At the r²SCAN+rVV10 level, LiC (011)/RhF3 (01-12) shows a work of separation of 2.07 J/m², a shortest distance across of 1.75 Å and an interface dipole of -3.52 eV. At the r²SCAN+rVV10 level, NbSe2 (0001)/LiC (011), lattice match 3 (remark: this method failed a lab check: work of separation) shows a work of separation of 0.300 J/m². At the r²SCAN+rVV10 level, Ta2B (001)/AuSn (10-10) shows a work of separation of 2.94 J/m², a shortest distance across of 2.79 Å and a contact potential of 0.700 eV. At the r²SCAN+rVV10 level, GeF2 (011)/cubic GaN (110) shows a work of separation of 1.33 J/m², a shortest distance across of 1.89 Å and an interface dipole of 1.39 eV.